Calculated properties

NiSi₂, close-packed B-type step (triangular microfacet) on the (111) surface, fluorite structure, unreconstructed, terrace ending in a whole Si-Ni-Si layer, one layer high, from the vicinal (553) surface with terraces 14.3 Å wide, second lowest-energy edge termination in PBEsol at midway chemical potentials, whose least coordinated atom is Ni with 4 neighbours, with 1 fewer Si atom per period than the crystal and its terraces would have / LDA on rescaled PBEsol geometries (remark: rough, as it depends on the slab's thickness; such dipoles came out smaller than the few measured ones) / step dipole moment per repeat unit (positive when it reduces the work function): -0.223 D